crystal & space group & system & method & result \\
\hline
Sc4RhPd3 & P4/mmm & (110) surface, 4.5 Å film & PET-MAD-S 1.6 (machine-learned potential) & surface energy γ 1.34 J m⁻² \\
In₂Cu₂SeS₃ & No. 5 & - & r2SCAN & atomic volume 22.0 Å3/atom \\